r2SCAN+rVV10 predicts that the (010) surface of CaY3ZnInSe8 in Pmn21 has a surface energy of 0.63 J/m^2.
r2SCAN+rVV10 predicts that the (001) surface plane of Cs3ThRu4Si2P2 in P4/nmm, #129 (different surface termination) has a surface energy of 0.13 J/m^2.
r2SCAN+rVV10 gives the (210) surface plane of ordered In0.5Al0.5N in Pna21, #33 a surface energy of 2.11 J/m^2.
DFT (r2SCAN) gives the (101) surface plane of ordered K0.5Na0.5LaVO4 in P4mm, #99 a surface energy of 0.99 J/m^2.